bond-breaking step CH4* → CH3* + H* on carbon-precovered molybdenum (321), 5.4 C nm⁻², 1.11 nm² of surface per periodic cell by r2SCAN+rVV10//rev-vdW-DF2 (remark: the same calculation in rev-vdW-DF2 missed its lab check on clean surfaces' barriers; the layer has a lower arrangement that the search missed; the surface itself rearranges; counts from the reactant's rearranged layer; any barrier to entering the layer is left out) -> TS energy vs. gas-phase reactant -0.14 eV
the reaction Ru(EtCp)(dmpd)* → Ru(cyclo[C(CHCH3)CHCHCHCH])(dmpd)* + H* on Ru(0001) precovered with 0.6 (EtCp) per nm², 1.59 nm² cell, dmpd: 2,4-dimethylpentadienyl by optB88-vdW//rev-vdW-DF2 (remark: the same calculation in rev-vdW-DF2 missed its lab check on clean surfaces' barriers; any barrier to entering the layer is left out) -> TS energy vs. gas-phase reactant -0.82 eV